When the reaction AlI3* → AlI2* + I* on Al-terminated Al3Ti(110) is calculated with r2SCAN+rVV10//rev-vdW-DF2 (remark: the same calculation in rev-vdW-DF2 missed its lab check; it probably has a faster way to split), the barrier height from the adsorbed reactant to the transition state is 0.00 eV and the TS energy vs. gas-phase reactant is -2.47 eV. When gaseous NiCp (name: (cyclopentadienyl)nickel) is calculated with PBE0-D3(BJ)//ωB97X-D3(BJ), the ionisation energy (vertical) is 6.71 eV and the adiabatic ionization energy is 6.77 eV. When ZrCp(NMe2)3 adsorbed on hydroxylated anatase TiO2(001), with 4.7 terminal OH per nm² (coverage 0.78 per nm², intact) is calculated with RPBE-D3//r2SCAN+rVV10 (remark: not checked against measurements; the real surface's reconstruction is left out; at best metastable, as a reacted form is lower in r2SCAN+rVV10), the adsorption energy, defined as E(adsorbate/surface) − E(surface) − E(free adsorbate) is -1.03 eV. When dissociative electron attachment to gas-phase Pd(OAc)$_{2}$ yielding rearranged Pd(OAc)⁻ and OAc is calculated with r2SCAN-D4//ωB97X-D3(BJ) (remark: not checked against measurements), the thermodynamic energy threshold E$_{thr}$ at 0 K is 2.26 eV. When ilmenite PrScO$_{3}$ (fully relaxed, space group R$\bar{3}$) is calculated with r2SCAN+rVV10 (remark: not checked against measurements; the ilmenite-type cell's phonons weren't tested), the smallest lattice constant is 5.661 Å, the second-longest unit-cell edge is 5.661 Å, the longest lattice parameter is 15.154 Å, the V/Z is 70.10 Å^3 and the greatest distance of any atom from its ideal site is 0.11 Å. When gaseous [MoF5]2 is calculated with PBE0-D3(BJ) (remark: a ground state's spin is unsure), the total dipole moment is 0.00 D, the orbital energy of the HOMO is -8.56 eV, the calculated HOMO–LUMO gap is 3.27 eV, the zero point energy is 64.9 kJ mol⁻¹, the S° at T = 298 K is 517 J/(mol K) and the strongest infrared absorption peak, harmonic wavenumber is 777 cm⁻¹. We ran PBEsol on r2SCAN geometries on substitutional Co on the Ni sublattice at an anti-phase boundary on (112) in AlNi in Pm$\bar{3}$m (R = 1/2[11$\bar{1}$]) (remark: not checked against measurements; this method finds another magnetic state) and found that its ΔE$_{seg}$ (site adjacent to the fault plane, nearest position, negative = segregation favored) is 0.233 eV and its segregation energy at the lowest-energy site near the fault (negative = bound) is -0.031 eV. We ran r2SCAN-D4//ωB97X-D3(BJ) on the exit-channel complex of the gas-phase ZrF$_{4}$ + Al(CH$_{3}$)$_{2}$Cl → ZrClF$_{3}$ + Al(CH$_{3}$)$_{2}$F ligand exchange (spin multiplicity 1) (remark: not checked against measurements) and found that its relative enthalpy ΔH at 298 K (isolated reactants taken as zero) is -143.9 kJ mol⁻¹. When wurtzite GaN with Mg on 4.17% of the cation sites and Hf on 4.17% of the cation sites (stress-free, one quasi-random Ga44Mg2Hf2N48 cell) is calculated with r2SCAN+rVV10 (remark: not checked against measurements), the a-axis lattice parameter is 3.200 Å and the c-axis lattice constant is 5.188 Å. When diffusion of Al-site Ge via Al vacancies in Al (path: the lowest for long-range travel) is calculated with RPBE, the barrier height for migration is 0.64 eV. When body-centered cubic W(110) with one adsorbed Ti atom in each surface cell (A = 114 Å² per surface cell) is calculated with r2SCAN + Boltzmann transport (remark: this method missed its lab check; a lower electronic state was found but not used), the surface diffuseness 1 − p (0 = fully specular) is 0.405, the surface-scattering contribution to the resistivity–thickness product per surface, thick-film limit, averaged over current directions is 5.89 μΩ cm nm, the thickness-normalized surface resistivity contribution, Δρ·t per surface, thick film, [001] current direction is 7.54 μΩ cm nm, the thickness-normalized surface resistivity contribution, Δρ·t per surface, thick film, [1$\bar{1}$0] current direction is 4.24 μΩ cm nm, the defect cross-section for diffuse scattering is 41.4 Å² and the Δ(ρt)/n$_{d}$ with n$_{d}$ in nm⁻² (clean surface as reference) is 6.02 μΩ cm nm. When InAgSe$_{2}$ in R$\bar{3}$m (crystal structure from r2SCAN) is calculated with r2SCAN + SOC (remark: it has a gap, or nearly one, in some functional, so may be no metal; the lattice has imaginary phonons at 295 K in one or more functionals), the specific Sharvin conductance, (0001) plane is 0.0766 ×10¹⁵ S/m², the specific Sharvin conductance, (10$\bar{1}$0) plane is 0.0588 ×10¹⁵ S/m², the specific Sharvin conductance, (11$\bar{2}$0) plane is 0.0587 ×10¹⁵ S/m² and the specific Sharvin conductance, (10$\bar{1}$1) plane is 0.0583 ×10¹⁵ S/m². When a Ga atom (bonded to 5 O; 3.03 Å from the defect) at interstitial H (charge +1; as a hydroxyl; nearest metals Ga at 2.5 Å, In at 2.7 Å, Zn at 2.7 Å, In at 2.9 Å and Ga at 2.9 Å) in amorphous In-Ga-Zn-O (In:Ga:Zn = 1:2:1) is calculated with DFT (r2SCAN) (remark: not checked against measurements; a learned potential made the glass; without the cell's charged background, about 0.2 eV higher per unit of positive charge; with the core hole its sign may differ), the initial-state contribution to the Ga 1s binding energy shift from the average over Ga atoms in the defect-free film is -0.12 eV and the initial-state Ga 1s core-level binding energy shift relative to the same atom in the defect-free structure is -0.06 eV. We ran DD-r2SCAN on an Al$_\text{C}$ center in 4H-SiC in P6$_{3}$mc (most stable geometry for each charge state) (remark: the same atoms are lower as another defect; the spin is unsure; not checked against measurements) and found that its lowest principal value of the elastic dipole tensor for q = +1, E$_{F}$ = E$_{VBM}$ (positive = expansive) is 22.0 eV, its intermediate principal double-force moment of the defect (elastic dipole, positive = expansive), charge +1, Fermi level at the top of the valence band is 22.0 eV and its P$_{1}$ in the +1 charge state for E$_{F}$ = E$_{v}$ (elastic dipole principal values ordered P$_{1}$ ≥ P$_{2}$ ≥ P$_{3}$, positive for dilatation of the crystal) is 30.7 eV. When Pca2₁ ZrO$_{2}$ with Ga on 3.12% and Nb on 3.12% of the cation sites (all stresses relaxed to zero, one SQS model Zr$_{30}$GaNbO$_{64}$, homogeneous (not domain-wall) switching with polar and spacer layers swapped) is calculated with DFT (r2SCAN) (remark: the same calculation in r2SCAN+rVV10 missed its lab check; another path to the same state is lower; real films switch at far lower fields), the forward-switching intrinsic E$_{c}$, from the steepest gradient of the energy–polarization path is 10.2 MV/cm and the ideal coercive field from the steepest point of the switching energy profile, backward is 10.2 MV/cm. When gaseous Ru(CO)3(thf) (name: tricarbonyl(tetrahydrofuran)ruthenium) is calculated with ωB97M-V//ωB97X-D3(BJ) (remark: not checked against measurements), the ionisation energy (vertical) is 7.30 eV, the adiabatic ionization energy is 6.32 eV, the vertical electron affinity is 0.20 eV, the adiabatic EA is 0.65 eV and the negative-ion vertical detachment energy is 1.74 eV. We ran HSE06 ΔSCF on r2SCAN geometries on an O atom (neighbours Zn at 1.94 Å (which has 4 O), In at 2.07 Å (6 O), In at 2.18 Å (6 O), In at 2.34 Å (6 O); 3.59 Å from the defect) at an O vacancy (charge +2; the missing O was bonded to 2 Ga and 1 Zn; nearest metals Zn at 1.9 Å, Ga at 2.1 Å, Ga at 2.7 Å, In at 3.6 Å and Ga at 3.8 Å) in amorphous InGaZnO$_{4}$ (remark: not checked against measurements; a learned potential made the glass; includes a lasting rearrangement of the glass; without the cell's charged background, about 0.2 eV higher per unit of positive charge) and found that its O 1s BE shift vs. mean O BE of the defect-free film is -0.64 eV. We ran ωB97M-V//PBE0-D3(BJ) on the gas-phase reaction TiMe4 + HF → TiMe3F + CH4 (remark: not checked against measurements; the reactants first form a complex; the barrier from the reactants' complex may be much higher) and found that its single-step enthalpy barrier at 298 K from separated reactants is -8.6 kJ mol⁻¹, its one-step Gibbs activation energy at 298 K and 1 bar with respect to the free reactants is 33 kJ mol⁻¹, its one-step Gibbs activation energy at 500 K and 1 bar with respect to the free reactants is 60 kJ mol⁻¹ and its one-step Gibbs activation energy at 700 K and 1 bar with respect to the free reactants is 88 kJ mol⁻¹. We ran RPBE + harmonic transition-state theory on rescaled r2SCAN geometries and vibrations on H diffusing interstitially in AlTi$_{2}$N in P6$_{3}$/mmc (tunneling neglected, along the fastest diffusion direction, which lies in the (001) plane) (remark: not checked against measurements) and found that its log10 of the diffusion coefficient in m²/s at 100 °C is -11.6, its log10 of the diffusion coefficient in m²/s at 400 °C is -9.3, its log10 of the diffusion coefficient in m²/s at 800 °C is -8.2, its diffusion activation energy Q (from the slope of the Arrhenius plot at 400 °C) is 0.38 eV and its log₁₀ of the diffusivity prefactor in m²/s at 400 °C is -6.4. When an O atom (bonded to 1 Ga and 2 Zn; 3.58 Å from the defect) at an O vacancy holding one H (charge +1; as H on metal; the missing O was bonded to 2 Ga and 1 Zn; nearest metals Ga at 1.7 Å, Zn at 1.8 Å, Ga at 3.0 Å, Zn at 3.5 Å and Zn at 3.5 Å) in amorphous Ga-Zn oxide (Ga:Zn = 1:5) is calculated with DFT (r2SCAN) (remark: such values missed their lab check; a learned potential made the glass; includes a lasting rearrangement of the glass), the oxygen-17 quadrupolar coupling C_Q is 4.52 MHz and the quadrupolar asymmetry parameter η$_{Q}$ is 0.46. We ran DFT (r2SCAN) on V_OH defect (one H inside an O vacancy) in a-In-Ga-Zn-O with In:Ga:Zn = 2:3:1 (H attached to both Ga (1.59 Å) and In (1.86 Å), 2.64 Å from the closest O, charge state q = -1) (remark: a learned potential made the glass; this method's wavenumbers just missed their lab check) and found that its highest-frequency H vibrational mode (harmonic) is 2078 cm⁻¹ and its Bader charge on H is -0.47 e. When a Zn atom (bonded to 4 O; 3.80 Å from the defect) at an O vacancy (charge 0; the missing O was bonded to 3 In and 1 Ga; nearest metals Ga at 1.8 Å, In at 2.0 Å, In at 2.4 Å, In at 2.5 Å and Ga at 3.5 Å) in amorphous In-Ga-Zn oxide (In:Ga:Zn = 2:1:2) is calculated with DFT (r2SCAN) (remark: such values missed their lab check; a learned potential made the glass), the nuclear quadrupole coupling constant C_Q of ⁶⁷Zn is 24.3 MHz and the quadrupolar asymmetry parameter η$_{Q}$ is 0.10. When an O atom (bonded to 2 In, 1 Ga and 1 Zn at 1.82 to 2.17 Å) in amorphous In-Ga-Zn-O (In:Ga:Zn = 10:1:1) (quenched, defect-free, sample ID 1) is calculated with r2SCAN with semicore states (remark: such values missed their lab check; a learned potential made the glass), the oxygen-17 quadrupolar coupling C_Q is -2.15 MHz. We ran optB88-vdW//rev-vdW-DF2 on surface decomposition of Al(C$_{2}$H$_{5}$)I$_{2}$* to Al(C$_{2}$H$_{5}$)I* + I* on the Al termination of Al$_{3}$Ta(110) (remark: this method puts whole depositions too far uphill) and found that its reaction energy with each species adsorbed separately is 0.27 eV.